| compound | symmetry | case | functional | remark | result |
|---|---|---|---|---|---|
| gallium(III) arsenide (GaAs) | - | complex formed by an arsenic-site vacancy and a carbon-for-arsenic substitution (VAs–CAs), total spin moment of 0 μB in the +2 charge state and 1 μB in the +1 charge state | HSE06 | one charge is never the lowest (negative U); other motions may carry the capture; such barriers missed their lab check, and real ones can be far lower | Marcus-theory energy barrier to electron capture, initial charge +2 0.10 eV |
| gallium(III) nitride (GaN) | - | tantalum in an interstitial position (Ta_i), spin-polarized, total moment 1 μB at charge state +4 and 0 μB at charge state +3, not the lowest-energy structure but a metastable one at charge state +4 | DD-r2SCAN | the same atoms are lower as another defect; an unsure charge correction; such barriers missed their lab check, and real ones can be far lower | Marcus-theory energy barrier to electron capture, initial charge +4 1.28 eV; classical hole capture barrier at charge +3 from the configuration coordinate diagram 0.02 eV; Marcus-theory energy barrier to hole capture, initial charge +3 0.01 eV |
| wurtzite AlN | P63mc | vacancy of Al next to a vacancy of N, net spin 1 μB at charge +1 and 0 μB at charge 0, in a metastable form at charge 0 | DD-r2SCAN | such barriers missed their lab check, and real ones can be far lower | Marcus-theory energy barrier to hole capture, initial charge 0 0.62 eV |
| beta-gallia | - | bismuth-for-gallium substitution (BiGa), Ga site in a shell of 6 O, mean radius 2.00 Å, charge states +2 and +1 with net moments of 0 μB and 1 μB respectively | DD-r2SCAN | such barriers missed their lab check, and real ones can be far lower | Marcus-theory energy barrier to electron capture, initial charge +2 0.43 eV |